Calculated properties

With r2SCAN, we obtain for the Y-Zn compound YZn4 (space group I4/mmm) (remark: metallic, and in good metals electrons carry most of the heat) a B/G of 2.55, a longitudinal speed of sound of 4.45 km s⁻¹, a transverse acoustic velocity of 2.26 km s⁻¹, a mean sound speed of 2.53 km s⁻¹, a Debye temperature (ΘD) of 289 K and a κph,min of 0.73 W/m-K.
With r2SCAN, we obtain for the Mn-Rh-Ga-Al compound Mn2Rh4GaAl (space group P4/mmm) a modulus of elasticity in shear of 89.3 GPa, an elastic modulus of 233 GPa, a Poisson coefficient of 0.30, a D_calc of 9.42 g/cc, an inverse volume compressibility of 199 GPa and a universal anisotropy index (5G_V/GR + KV/KR − 6) of 0.63.
With r2SCAN, we obtain for chromium titanium telluride (CrTi2Te4) (space group C2/m) a N(EF) with SOC of 0.26 per eV per atom.
With r2SCAN, we obtain for the Ti-Cu compound TiCu2 (space group I4/mmm) a volume-normalised absorption cross-section of a small spherical particle in water over 400–700 nm of 14 μm²/μm³ and a volume-normalised absorption cross-section of a small spherical particle in water over 700–1350 nm of 4.3 μm²/μm³.
Calculations on the Au-In-Ga-Sn compound Au3InGaSn (space group P21/m) with r2SCAN yield a volume-normalised absorption cross-section of a small spherical particle in water over 400–700 nm of 9.0 μm²/μm³ and a volume-normalised absorption cross-section of a small spherical particle in water over 700–1350 nm of 2.1 μm²/μm³.
Calculations on alpha-NaFeO2-type potassium bismuth sulfide with r²SCAN+rVV10 yield a band gap pressure coefficient of 34.0 meV/GPa, a calculated bandgap volume deformation potential αV of -1.52 eV, a calculated logarithmic volume derivative of the minimum direct bandgap of -0.10 eV and an inverse volume compressibility of 44.9 GPa.
With HSE06, we obtain for rubidium lithium lead sulfide (RbLiPbS2) (space group C2/m) a calculated Eg^dir of 2.55 eV, a calculated Eg (with SOC) of 2.36 eV and a calculated minimum direct band gap with spin-orbit coupling of 2.40 eV.
Calculations on the Rh-Pt-Cu compound Rh2Pt3Cu3 (space group Immm) with r2SCAN yield a g(EF) of 0.62 per eV per atom.
Calculations on the Ta-Pd compound Ta3Pd2 (space group I4/mmm) with r2SCAN yield a volume per atom of 16.7 A^3/atom.
With r²SCAN+U, we obtain for Ce2O4SiTe (space group Pbcm) a per-atom electron population of the occupied O(2p) states of 5.0, an O 2p-band center vs. VBM (occupied states) of -4.86 eV, a per-atom electron population of the occupied Te(5s) states of 1.7, a Te 5s-band center vs. VBM (occupied states) of -10.28 eV, a per-atom electron population of the occupied Te(5p) states of 4.6 and a Te 5p-band center vs. VBM (occupied states) of -1.61 eV.
Calculations on sodium neptunium oxide (Na6NpO6) (space group R-3) with r2SCAN yield an energy above the hull (EAH) of 0.0 meV atom⁻¹, an E_coh of 4.35 eV per atom, a D_calc of 4.35 g/cc and a formation energy per atom including spin-orbit coupling of -2.228 eV per atom.
Calculations on lanthanum iron nitride (LaFeN3) (space group C2/m) with r2SCAN yield an energy above the hull (EAH) of 203 meV atom⁻¹, an E_coh of 5.21 eV per atom and a D_calc of 4.93 g/cc.
With r²SCAN+U, we obtain for FrMnMo2O8 (space group C2/m) an electron effective mass me* along the b direction of 18 mₑ and an electron mass 6° off the a-axis of 32 mₑ.
Calculations on Sr12Zn2Co6O25 (space group C2/m) with r²SCAN+U yield a density-of-states mass of conduction electrons of 3.3 mₑ, a Nc at 300 K of 1.5e+20 cm⁻³, an energy separation to the next conduction band of the same spin of 0.52 eV, a hole effective mass mh* of 1.1 mₑ, a hole DOS mass mdh of 2.6 mₑ and a hole effective density of states (Nv) at 300 K of 1e+20 cm⁻³.
With r²SCAN+rVV10, we obtain for Cl12Cs4SbTl (space group I41/amd) a B/G of 1.83, a longitudinal speed of sound of 2.56 km s⁻¹, a transverse acoustic velocity of 1.44 km s⁻¹, a mean sound speed of 1.60 km s⁻¹, a Debye temperature (ΘD) of 153 K and a κph,min of 0.31 W/m-K.
Calculations on the Mn-Pd-Sn compound MnPd12Sn3 (space group P4/mmm) with r2SCAN yield a local magnetic moment on Mn of 4.21 μB.
Calculations on RaSrO2 (space group R-3m) with r2SCAN yield a me* (∥ ab) of 0.50 mₑ and a me*[001] of 0.58 mₑ.
Calculations on hafnium titanium gallium carbide (HfTi2GaC) (space group P4/mmm) with r2SCAN yield a volume-normalised absorption cross-section of a small spherical particle in water over 400–700 nm of 8.8 μm²/μm³ and a volume-normalised absorption cross-section of a small spherical particle in water over 700–1350 nm of 5.2 μm²/μm³.
Calculations on the Mg-Pd-In compound Mg5Pd4In4 (space group I4/m) with r2SCAN yield a mean Bader effective charge QB of Mg of 1.51 e, a mean Bader effective charge QB of Pd of -1.90 e and a mean Bader effective charge QB of In of 0.01 e.
With r2SCAN, we obtain for the Sr-Au-Ga compound Sr2Au3Ga (space group Fmmm) an average QTAIM atomic volume of Sr of 19.2 Å3, an average QTAIM atomic volume of Au of 30.7 Å3 and an average QTAIM atomic volume of Ga of 21.8 Å3.
With r2SCAN, we obtain for the Zr-Ag-Zn compound ZrAgZn (space group P-6m2) a L* of 85, a colour parameter a* of 0.00, a CIE b* of 2 and a chroma (C*ab) of 2.
With r2SCAN, we obtain for sodium erbium plutonium sulfide (Na3Er2PuS6) (space group C2/m) a formation energy from the elements of -2.08 eV per atom.
With r²SCAN+rVV10, we obtain for potassium sodium magnesium bromide (K3Na3MgBr8) (space group R-3m) an electron band mass of 0.38 mₑ.
With HSE06, we obtain for GaP2S7Tl (space group C2) a calculated Eg^dir of 3.00 eV, a calculated Eg (with SOC) of 2.83 eV and a calculated minimum direct band gap with spin-orbit coupling of 2.96 eV.